orthorhombic Sb2Se3 (space group Pnma) (-2% biaxial strain in the (100) plane) was studied in PET-OMat-S+D3(BJ) (machine-learned potential), where its wavenumber of the lowest-lying optical phonon at the Brillouin zone centre (negative if imaginary) equals 21.17 cm-1.